According to r²SCAN, Mg15Cu (P-6m2) has a width of hyperbolic range of 0.00 eV and a mean interband ε2 from 800 to 2500 nm of 72.
According to r²SCAN, Ni₂InTe (No. 57) has a width of hyperbolic range of 0.00 eV and a mean interband ε2 from 800 to 2500 nm of 35.
According to r²SCAN, ScAu4Zn6 (P-6m2) has a width of hyperbolic range of 0.00 eV and a mean interband ε2 from 800 to 2500 nm of 59.
According to r²SCAN, LaCo₃Si₂ (No. 191) has a width of hyperbolic range of 0.00 eV and a mean interband ε2 from 800 to 2500 nm of 34.